First-principles data

Compound	Symmetry	Case	Functional	Total (electronic + ionic) dielectric constant
MgZnGeSe4	I-4	-	PBEsol	9.4
InMoO4F	C2/m	at 1.5 GPa	r2SCAN	6.5
Sr2HFCl2	P-4m2	-	PBEsol	8.9
KPbIrH6	F-43m	-	PBEsol	26.1